First-principles data

| formula | case | method | remark | result |
|---|---|---|---|---|
| amorphous Ga-Zn oxide (Ga:Zn = 1:2) | O atom (bonded to 1 Ga and 2 Zn at 1.85 to 1.91 Å), defect-free, quenched sample 4 | LAK on r²SCAN geometries | such values missed their lab check; a learned potential made the glass | ¹⁷O QCC (C_Q) 4.56 MHz |
| non-crystalline In-Ga oxide of metal composition In:Ga = 1:2 | O atom (bonded to 2 In and 1 Ga; 3.01 Å from the defect) at an O vacancy holding one H (charge -1; as H on metal; the missing O was bonded to 1 In and 2 Ga; nearest metals Ga at 1.6 Å, In at 1.7 Å, Ga at 2.1 Å, Ga at 3.2 Å and Ga at 3.8 Å) | r2SCAN | such values missed their lab check; a learned potential made the glass; metals trap two of the electrons, and in HSE06 such forms are almost never as stable as charge +1 | ¹⁷O QCC (C_Q) 5.50 MHz; electric field gradient asymmetry parameter 0.11 |
| a-InGaZnO4 (cooling rate 3 K/ps) | O atom (bonded to 1 In, 1 Ga and 1 Zn; 3.43 Å from the defect) at an O vacancy holding one H (charge -1; as H on metal; the missing O was bonded to 2 Ga and 2 Zn; nearest metals Ga at 1.6 Å, Zn at 1.7 Å, Zn at 2.0 Å, Ga at 2.5 Å and Zn at 3.4 Å) | r2SCAN | such values missed their lab check; a learned potential made the glass; it may ionize in a larger cell; metals trap two of the electrons, and in HSE06 such forms are almost never as stable as charge +1 | ¹⁷O QCC (C_Q) 5.50 MHz; electric field gradient asymmetry parameter 0.30 |
| non-crystalline In-Ga oxide of metal composition In:Ga = 2:1 | O atom (bonded to 3 In; to 4 In without the defect; 3.14 Å from the defect) at an O vacancy (charge 0; the missing O was bonded to 2 In and 1 Ga; nearest metals In at 1.7 Å, In at 1.9 Å, Ga at 2.0 Å, In at 3.6 Å and In at 3.8 Å) | r2SCAN | such values missed their lab check; a learned potential made the glass | ¹⁷O QCC (C_Q) -1.77 MHz; electric field gradient asymmetry parameter 0.85 |
| amorphous oxide with a metal composition of In:Ga:Zn = 2:1:3 | O atom (bonded to 1 In and 2 Ga; 3.90 Å from the defect) at an O vacancy (charge +2; the missing O was bonded to 1 In, 1 Ga and 2 Zn; nearest metals Zn at 2.2 Å, Ga at 2.3 Å, Zn at 2.4 Å, In at 2.6 Å and Zn at 3.4 Å) | HSE06 on r²SCAN geometries | such values missed their lab check; a learned potential made the glass | ¹⁷O QCC (C_Q) 4.22 MHz |
| amorphous In-Ga-Zn oxide (In:Ga:Zn = 1:3:6) | O atom (bonded to 1 Ga and 2 Zn; 3.99 Å from the defect) at interstitial H (charge +1; as a hydroxyl; nearest metals Zn at 2.4 Å, Zn at 2.4 Å, Zn at 2.6 Å, Ga at 2.8 Å and Zn at 2.8 Å) | LAK on r²SCAN geometries | such values missed their lab check; a learned potential made the glass; includes a lasting rearrangement of the glass; the sign means little, as η is near 1 | ¹⁷O QCC (C_Q) -4.13 MHz |
| non-crystalline In-Ga oxide of metal composition In:Ga = 3:1 | O atom (bonded to 3 In; 2.99 Å from the defect) at an O vacancy (charge 0; the missing O was bonded to 2 In and 1 Ga; nearest metals In at 1.6 Å, Ga at 1.6 Å, In at 2.3 Å, In at 3.2 Å and Ga at 3.5 Å) | r2SCAN | such values missed their lab check; a learned potential made the glass | ¹⁷O QCC (C_Q) 5.07 MHz; electric field gradient asymmetry parameter 0.06 |
| amorphous oxide with a metal composition of In:Ga:Zn = 1:4:1 | O atom (bonded to 3 In and 1 Ga; 3.10 Å from the defect) at an O vacancy holding two H (charge 0; as two H on metals; the missing O was bonded to 1 In, 1 Ga and 2 Zn; nearest metals Zn at 1.9 Å, Zn at 2.0 Å, In at 2.2 Å, Ga at 2.3 Å and Ga at 3.6 Å) | HSE06 on r²SCAN geometries | such values missed their lab check; a learned potential made the glass; includes a lasting rearrangement of the glass | ¹⁷O QCC (C_Q) 2.06 MHz |
| non-crystalline In-Ga oxide of metal composition In:Ga = 1:5 | O atom (bonded to 3 Ga; 2.88 Å from the defect) at interstitial H (charge +1; as a hydroxyl; nearest metals Ga at 2.3 Å, Ga at 2.5 Å, In at 2.5 Å, Ga at 2.6 Å and Ga at 3.0 Å) | LAK on r²SCAN geometries | such values missed their lab check; a learned potential made the glass | ¹⁷O QCC (C_Q) 5.30 MHz |
| non-crystalline In-Zn oxide of metal composition In:Zn = 2:1 | O atom (bonded to 2 In and 2 Zn; 3.81 Å from the defect) at an O vacancy holding two H (charge +2; as one H on metal and a hydroxyl; the missing O was bonded to 4 In; nearest metals In at 2.1 Å, In at 2.3 Å, In at 2.3 Å, In at 2.7 Å and Zn at 3.7 Å) | LAK on r²SCAN geometries | such values missed their lab check; a learned potential made the glass; the sign means little, as η is near 1 | ¹⁷O QCC (C_Q) -2.22 MHz |
| amorphous Ga2O3 | O atom (bonded to 3 Ga at 1.85 to 2.00 Å) (the higher in coupling of 2 such), defect-free, quenched sample 5 | r²SCAN with semicore states | such values missed their lab check; a learned potential made the glass | ¹⁷O QCC (C_Q) 6.28 MHz |
| amorphous oxide with a metal composition of In:Ga:Zn = 5:1:6 | O atom (of a hydroxyl; neighbours Zn at 2.06 Å (which has 4 O), Zn at 2.31 Å (5 O), In at 2.42 Å (6 O); H at 0.971 Å; 0.97 Å from the defect) at an O vacancy holding two H (charge +2; as one H on metal and a hydroxyl; the missing O was bonded to 4 Zn; nearest metals Zn at 1.9 Å, Zn at 1.9 Å, Zn at 2.0 Å, Zn at 2.0 Å and Ga at 3.6 Å) | HSE06 on r²SCAN geometries | such values missed their lab check; a learned potential made the glass | ¹⁷O QCC (C_Q) -6.26 MHz; electric field gradient asymmetry parameter 0.48 |
| amorphous In-Ga-Zn oxide (In:Ga:Zn = 1:2:1) | O atom (bonded to 1 In and 3 Ga; to 1 In and 2 Ga without the defect; 2.59 Å from the defect) at an O vacancy with one H 3.9 Å away (charge -1; as H on metal; the missing O was bonded to 1 In and 2 Ga; the metals nearest to the vacant site are In at 1.4 Å, Ga at 1.7 Å, Zn at 2.2 Å, Ga at 2.8 Å and Zn at 3.6 Å) | HSE06 on r²SCAN geometries | such values missed their lab check; a learned potential made the glass; metals trap two of the electrons, and in HSE06 such forms are almost never as stable as charge +1; the sign means little, as η is near 1 | ¹⁷O QCC (C_Q) 3.06 MHz |
| amorphous oxide with a metal composition of In:Ga:Zn = 3:2:1 | O atom (bonded to 2 In and 1 Ga; 1.71 Å from the defect) at interstitial H (charge -1; as a hydroxyl; nearest metals In at 2.5 Å, In at 2.6 Å, Ga at 2.6 Å, In at 2.6 Å and In at 2.8 Å) | r2SCAN | such values missed their lab check; a learned potential made the glass; it may ionize in a larger cell; metals trap two of the electrons, and in HSE06 such forms are almost never as stable as charge +1 | ¹⁷O QCC (C_Q) 4.75 MHz; electric field gradient asymmetry parameter 0.11 |
| non-crystalline Ga-Zn oxide of metal composition Ga:Zn = 5:1 | O atom (bonded to 2 Ga and 1 Zn; 2.79 Å from the defect) at interstitial H (charge +1; as a hydroxyl; nearest metals Ga at 2.5 Å, Ga at 2.5 Å, Ga at 2.8 Å, Zn at 3.1 Å and Zn at 3.3 Å) | HSE06 on r²SCAN geometries | such values missed their lab check; a learned potential made the glass | ¹⁷O QCC (C_Q) 5.63 MHz |
| amorphous oxide with a metal composition of In:Ga:Zn = 10:1:1 | O atom (bonded to 4 In; 2.96 Å from the defect) at interstitial H (charge +1; as a hydroxyl; nearest metals Zn at 2.5 Å, In at 2.8 Å, In at 2.9 Å, In at 3.0 Å and In at 3.0 Å) | HSE06 on r²SCAN geometries | such values missed their lab check; a learned potential made the glass; the structure isn't a minimum in HSE06; includes a lasting rearrangement of the glass | ¹⁷O QCC (C_Q) -2.66 MHz |